RhPt2Ge4 (space group R-3m)
functional: r²SCAN
volume-normalised absorption cross-section of a small spherical particle in water over 400–700 nm: 15 μm²/μm³
volume-normalised absorption cross-section of a small spherical particle in water over 700–1350 nm: 5.4 μm²/μm³

Ca2Pd2Cu (space group C2/c)
functional: r²SCAN
volume-normalised absorption cross-section of a small spherical particle in water over 400–700 nm: 25 μm²/μm³
volume-normalised absorption cross-section of a small spherical particle in water over 700–1350 nm: 7.6 μm²/μm³

USi3 (uranium trisilicide) (space group Pm-3m)
functional: r²SCAN
volume-normalised absorption cross-section of a small spherical particle in water over 400–700 nm: 11 μm²/μm³
volume-normalised absorption cross-section of a small spherical particle in water over 700–1350 nm: 3.7 μm²/μm³

PdAu6Zn2 (space group C2/m)
functional: r²SCAN
volume-normalised absorption cross-section of a small spherical particle in water over 400–700 nm: 26 μm²/μm³
volume-normalised absorption cross-section of a small spherical particle in water over 700–1350 nm: 2.5 μm²/μm³

La4SnAsTe2 (space group P2/m)
functional: r²SCAN+rVV10
volume-normalised absorption cross-section of a small spherical particle in water over 400–700 nm: 13 μm²/μm³
volume-normalised absorption cross-section of a small spherical particle in water over 700–1350 nm: 6.3 μm²/μm³

Zr2TiN2 (space group C2/m)
functional: r²SCAN
volume-normalised absorption cross-section of a small spherical particle in water over 400–700 nm: 17 μm²/μm³
volume-normalised absorption cross-section of a small spherical particle in water over 700–1350 nm: 5.3 μm²/μm³

Sc2MgAu4In (space group R-3m)
functional: r²SCAN
volume-normalised absorption cross-section of a small spherical particle in water over 400–700 nm: 23 μm²/μm³
volume-normalised absorption cross-section of a small spherical particle in water over 700–1350 nm: 4.7 μm²/μm³

TaRhPt2 (space group I4/mmm)
functional: r²SCAN
volume-normalised absorption cross-section of a small spherical particle in water over 400–700 nm: 6.9 μm²/μm³
volume-normalised absorption cross-section of a small spherical particle in water over 700–1350 nm: 4.1 μm²/μm³

Sc4NiRh2Ag (space group R-3m)
functional: r²SCAN
volume-normalised absorption cross-section of a small spherical particle in water over 400–700 nm: 22 μm²/μm³
volume-normalised absorption cross-section of a small spherical particle in water over 700–1350 nm: 7.8 μm²/μm³

Hf2Ni5Cu2 (space group C2/m)
functional: r²SCAN
volume-normalised absorption cross-section of a small spherical particle in water over 400–700 nm: 15 μm²/μm³
volume-normalised absorption cross-section of a small spherical particle in water over 700–1350 nm: 3.8 μm²/μm³

SrAgAlSn2 (space group I-4m2)
functional: r²SCAN
volume-normalised absorption cross-section of a small spherical particle in water over 400–700 nm: 12 μm²/μm³
volume-normalised absorption cross-section of a small spherical particle in water over 700–1350 nm: 5.8 μm²/μm³

BaMgAu5Si2 (space group P4/mmm)
functional: r²SCAN
volume-normalised absorption cross-section of a small spherical particle in water over 400–700 nm: 22 μm²/μm³
volume-normalised absorption cross-section of a small spherical particle in water over 700–1350 nm: 5.5 μm²/μm³

Ni6CuB2 (space group Immm)
functional: r²SCAN
volume-normalised absorption cross-section of a small spherical particle in water over 400–700 nm: 17 μm²/μm³
volume-normalised absorption cross-section of a small spherical particle in water over 700–1350 nm: 3.9 μm²/μm³

Nb6Mo5Ru (space group Immm)
functional: r²SCAN
volume-normalised absorption cross-section of a small spherical particle in water over 400–700 nm: 11 μm²/μm³
volume-normalised absorption cross-section of a small spherical particle in water over 700–1350 nm: 3.9 μm²/μm³

Cu2InSnSe4 (space group I-42m)
functional: r²SCAN+rVV10
volume-normalised absorption cross-section of a small spherical particle in water over 400–700 nm: 8.5 μm²/μm³
volume-normalised absorption cross-section of a small spherical particle in water over 700–1350 nm: 6.1 μm²/μm³

Sr2Rh3ZnSb4 (space group P-4m2)
functional: r²SCAN
volume-normalised absorption cross-section of a small spherical particle in water over 400–700 nm: 26 μm²/μm³
volume-normalised absorption cross-section of a small spherical particle in water over 700–1350 nm: 7.9 μm²/μm³

HfRuAl3 (space group Pm-3m)
functional: r²SCAN
volume-normalised absorption cross-section of a small spherical particle in water over 400–700 nm: 14 μm²/μm³
volume-normalised absorption cross-section of a small spherical particle in water over 700–1350 nm: 5.2 μm²/μm³

YHf2Pd9 (space group P4/mmm)
functional: r²SCAN
volume-normalised absorption cross-section of a small spherical particle in water over 400–700 nm: 6.6 μm²/μm³
volume-normalised absorption cross-section of a small spherical particle in water over 700–1350 nm: 1.3 μm²/μm³

LaMgPt4Ga2 (space group R-3m)
functional: r²SCAN
volume-normalised absorption cross-section of a small spherical particle in water over 400–700 nm: 23 μm²/μm³
volume-normalised absorption cross-section of a small spherical particle in water over 700–1350 nm: 3.7 μm²/μm³

Ni2Cu8Zn (space group C2/m)
functional: r²SCAN
volume-normalised absorption cross-section of a small spherical particle in water over 400–700 nm: 20 μm²/μm³
volume-normalised absorption cross-section of a small spherical particle in water over 700–1350 nm: 4.6 μm²/μm³

Y2MgAu3Al4 (space group P-4m2)
functional: r²SCAN
volume-normalised absorption cross-section of a small spherical particle in water over 400–700 nm: 20 μm²/μm³
volume-normalised absorption cross-section of a small spherical particle in water over 700–1350 nm: 7.9 μm²/μm³

Ni2Rh2Zn3 (space group C2/m)
functional: r²SCAN
volume-normalised absorption cross-section of a small spherical particle in water over 400–700 nm: 19 μm²/μm³
volume-normalised absorption cross-section of a small spherical particle in water over 700–1350 nm: 4.2 μm²/μm³

Ti5Ga2As (space group Amm2)
functional: r²SCAN
volume-normalised absorption cross-section of a small spherical particle in water over 400–700 nm: 16 μm²/μm³
volume-normalised absorption cross-section of a small spherical particle in water over 700–1350 nm: 4.2 μm²/μm³

HfZrAu6 (space group Pmm2)
functional: r²SCAN
volume-normalised absorption cross-section of a small spherical particle in water over 400–700 nm: 17 μm²/μm³
volume-normalised absorption cross-section of a small spherical particle in water over 700–1350 nm: 5.3 μm²/μm³

SrMgPt2In (space group I-4m2)
functional: r²SCAN
volume-normalised absorption cross-section of a small spherical particle in water over 400–700 nm: 23 μm²/μm³
volume-normalised absorption cross-section of a small spherical particle in water over 700–1350 nm: 7.8 μm²/μm³

SrRuGa (space group P4/nmm)
functional: r²SCAN
volume-normalised absorption cross-section of a small spherical particle in water over 400–700 nm: 16 μm²/μm³
volume-normalised absorption cross-section of a small spherical particle in water over 700–1350 nm: 5.2 μm²/μm³

Y3Rh2AuZn3 (space group P-62m)
functional: r²SCAN
volume-normalised absorption cross-section of a small spherical particle in water over 400–700 nm: 17 μm²/μm³
volume-normalised absorption cross-section of a small spherical particle in water over 700–1350 nm: 4.8 μm²/μm³

Zr3C2 (space group C2/m)
functional: r²SCAN
volume-normalised absorption cross-section of a small spherical particle in water over 400–700 nm: 16 μm²/μm³
volume-normalised absorption cross-section of a small spherical particle in water over 700–1350 nm: 6.7 μm²/μm³

Sc5Ni6Al (space group Immm)
functional: r²SCAN
volume-normalised absorption cross-section of a small spherical particle in water over 400–700 nm: 19 μm²/μm³
volume-normalised absorption cross-section of a small spherical particle in water over 700–1350 nm: 9.1 μm²/μm³

TaZnGa2 (space group I-4m2)
functional: r²SCAN
volume-normalised absorption cross-section of a small spherical particle in water over 400–700 nm: 8.2 μm²/μm³
volume-normalised absorption cross-section of a small spherical particle in water over 700–1350 nm: 5.8 μm²/μm³

PtSc6Se3S2 (space group C2/m)
functional: r²SCAN
volume-normalised absorption cross-section of a small spherical particle in water over 400–700 nm: 28 μm²/μm³
volume-normalised absorption cross-section of a small spherical particle in water over 700–1350 nm: 11 μm²/μm³

Ba2Y2Bi2S (space group I4/mmm)
functional: r²SCAN+rVV10
volume-normalised absorption cross-section of a small spherical particle in water over 400–700 nm: 15 μm²/μm³
volume-normalised absorption cross-section of a small spherical particle in water over 700–1350 nm: 9.4 μm²/μm³